DFT results

formula & space group & system & functional & remark & result \\
\hline
Cd2HgZnS4 & Pm & -3% biaxial strain in the (001) plane & GLLB-SC & - & hole mass (harmonic mean over directions) 0.405 m_e \\
C$_2$H$_8$Cl$_2$N$_4$Se$_2$Zn & P$\bar{1}$ & - & rVV10 & doubtful & hole mass (harmonic mean over directions) 6.978 m_e \\
C$_4$Si & R3m & -2.4% uniaxial strain along [0001] & PBEsol & - & hole mass (harmonic mean over directions) 0.556 m_e; energy relative to the unstrained cell 11.79 meV/atom; uniaxial stress, positive in tension -21.04 GPa \\
SrCaSc4O8 & Amm2 & - & PBEsol & doubtful & hole mass (harmonic mean over directions) 1.322 m_e \\
CuInSi2O6 & R3 & +0.5% biaxial strain in the (0001) plane & PBEsol & doubtful: the gap is so narrow that the bands may be inverted & hole mass (harmonic mean over directions) 3.841 m_e \\
GaAl4AsSb4 & Imm2 & at 3 GPa & PBEsol & - & hole mass (harmonic mean over directions) 0.173 m_e \\
CdSnO3 & R-3c & - & WC & - & hole mass (harmonic mean over directions) 2.111 m_e \\
ordered MgCu$_2$Si$_{0.5}$Ge$_{0.5}$S$_3$Se & Cm & at 10 GPa & OFR2 & - & hole mass (harmonic mean over directions) 0.581 m_e \\